First-principles data

## NbW₂Mo₉ intermetallic (Immm), -0.75% (010) biaxial strain
r2SCAN meta-GGA results
density of states within about 0.4 eV of the Fermi energy: 0.532 states/eV per atom
strain energy: 2.614 meV atom⁻¹
average of the two in-plane principal stresses (tension taken as positive): -3.562 GPa

## SrLa₂CSn (P4/mmm)
rev-vdW-DF2 results
density of states within about 0.4 eV of the Fermi energy: 0.386 states/eV per atom

## Cu2SiO4 (I-42d)
DFT (PBEsol) results
density of states within about 0.4 eV of the Fermi energy: 0.811 states/eV per atom
spin polarization near the Fermi level: -27.70 %
maximum spin magnetic moment on a single atom: 0.402 Bohr magnetons

## SrCu₂Al₉ intermetallic (P6/mmm)
r2SCAN meta-GGA results
density of states within about 0.4 eV of the Fermi energy: 0.382 states/eV per atom